Q: What does r2SCAN+rVV10 give for orthorhombic BaLi3Mg (space group Cmcm)?
A: The formation enthalpy is 0.00 eV per atom.

Task: estimate the r²SCAN result for triclinic AgO16Zr7 (space group P1) (remark: the magnetic order is undecided).
Answer: net magnetization 0.04 μB/atom

Q: What does r²SCAN give for cubic ordered Mg0.75Zn0.25Te (space group P-43m)?
A: The crystallographic density Dx is 4.15 g cm⁻³, the energy above the lowest-energy combination of other phases is 15 meV/atom and the cohesive energy is 2.88 eV per atom.

Task: estimate the the study of a defect (r2SCAN+rVV10, against HSE06's band edges) result for the point defect Na_{i} in monoclinic AuO (space group C2/m).
Answer: E_f(defect) at EF = (EV + EC)/2 for the most favorable chemical potentials 1.79 eV and ΔEf of the interstitial (EF at mid-gap, μ of the pure element) -1.34 eV

Q: What does r2SCAN+rVV10 give for Cd2Sn2Sb3P (space group C2)?
A: The crystallographic density Dx is 5.60 g cm⁻³, the energy above the lowest-energy combination of other phases is 17 meV/atom and the cohesive energy is 2.75 eV per atom.

Q: What does r²SCAN give for the point defect Al_{i} in orthorhombic EuMgPd (space group Pnma)?
A: The Al-induced change in net cell magnetic moment (one atom added) is 0.81 Bohr magnetons.

Q: What does r²SCAN give for the (100) surface of ZrNbO4F (space group P2221)?
A: The γ_surf is 0.72 J/m^2.

Task: estimate the GGA-PBEsol result for the (212) surface of ScZr2Sb (space group P42/mmc).
Answer: WF 3.48 eV

Task: estimate the HSE result for TlSbO3 (space group R-3).
Answer: n-type Fermi surface complexity factor Nv*K* from HSE06 1.3, minimum eigenvalue of the electron effective mass tensor at the HSE06 level 0.68 mₑ, HSE06 electron effective mass along the heaviest direction 2.62 mₑ, HSE06 minimum direct CB1–CB2 splitting near the CBM 1.41 eV, assured Fermi surface complexity factor for electrons from HSE06 1.2 and assured conduction-band density of states effective mass at the HSE06 level 0.91 mₑ

Q: What does r2SCAN+rVV10 give for the (10-10) surface of Tl (space group P63/mmc)?
A: The γ_surf is 0.50 J/m^2.
Experimentally, Tl (phase not stated) has a mean surface energy of 0.56 J/m² (553 K).

Q: What does r²SCAN give for NaInGeSe4 (space group I-4)?
A: The r2SCAN-calculated ε_inf is 5.88.

Q: What does r2SCAN+rVV10 give for IrMo7Se16 (space group P1)?
A: The formation enthalpy is -0.61 eV per atom.

Q: What does r²SCAN give for monoclinic Ba3O9Ru2Sr (space group C2/c)?
A: The crystallographic density Dx is 6.02 g cm⁻³, the energy above the lowest-energy combination of other phases is -34 meV/atom and the cohesive energy is 5.39 eV per atom.

Task: estimate the r2SCAN+U+rVV10 result for triclinic Na4Ni5O10 (space group P-1).
Answer: crystallographic density Dx 4.75 g cm⁻³ and energy above the lowest-energy combination of other phases 0 meV/atom

Task: estimate the r2SCAN+rVV10 result for triclinic Ag2AuBr6 (space group P-1).
Answer: shear modulus G 4 GPa and tensile modulus 10 GPa

Q: What does r2SCAN+rVV10 give for trigonal SbSe (space group P-3m1)?
A: The formation enthalpy is -0.22 eV per atom.